Simulation summary

crystal, symmetry, case, functional, remark, result, lab value
B2 zirconium cobalt, Pm3̄m, -, GGA-PBEsol, not the ground state, magnetization M 0.22 μB per atom, -
LuFe4Ge2, -, "(100) film, about 10 Å thick, with Si for the outermost Ge", HSE06, doubtful, workfunction 4.48 eV, -
rhombohedral WSi₄C₅, R3m, -, AM05, -, N(E) within ~0.4 eV of EF 0.211 states/eV per atom, -
MgV5Ru6, -, "(001) film, about 13 Å thick ({110} on the underlying cubic axes), with Os for the outermost Ru", HSE03, -, N(E) within ~0.2 eV of EF 0.557 states/eV per atom, -
beta-MgMoO4, C2/m, "Au substituting for Mg (site 2 of 2), 1 in 4", EV93, -, computed HOMO-LUMO energy gap ΔEHL 0.651 eV, -
orthorhombic strontium stannate (SrSnO₃), Imma, "yttrium-on-strontium substitution (YSr), 1 out of 6", HSE06, doubtful: it includes the strain energy of another functional's geometry, substitutional energy -0.21 eV, -
Pd2Ge, P31m, "Sb substituting for Ge (site 2 of 2), 1 in 9", GAM, -, N(E) within ~0.4 eV of EF 0.213 states/eV per atom, -
tetragonal PdAu₄Ag₄, I4/mmm, -, EAM (force field), -, bulk modulus K 139 GPa, -
Bi, P63/mmc, "(10-11) surface, 7.7 Å film", HSE06, -, computed band-gap energy 0.00 eV, "Bi (phase not stated): band gap 0.8 eV (monolayer, planar honeycomb bonded to SiC(0001), topologically nontrivial gap)"
cubic Ba₂MgPtO₆, Fm3̄m, -, r²SCAN, -, N(E) within ~0.4 eV of EF 0.644 states/eV per atom, -
rhombohedral RbNaHg₂Br₆, R3̄, "(112̄0) face, 3.6 Å thin film", HSE06, "doubtful: the cells may differ in a second way, such as a distortion that only some of them made, so their differences needn't come from the stated change", computed band-gap energy 4.09 eV, -
Fe5PtPd4, P4/mmm, -, GGA-PBEsol, without LO-TO splitting, highest optical phonon frequency at Γ 262 1/cm, -
tetragonal MnGaAl, P4₂/mmc, -, r²SCAN, -, a-axis length 4.299 Å; unit cell dimension c 5.267 Å, -
rhombohedral Y₅P₄Sb, R3̄m, "silicon-on-phosphorus substitution (SiP) (site 1 of 2), 1 out of 12", BEEF-vdW, -, N(E) within ~0.4 eV of EF 0.219 states/eV per atom, -
Sc2In3, P4/m, "(100) surface, 17.7 Å film", r²SCAN, -, workfunction 3.87 eV, -
tetragonal Hg₄SSeTe₂, P4̄m2, -, HSE06, -, computed band-gap energy 0.00 eV, -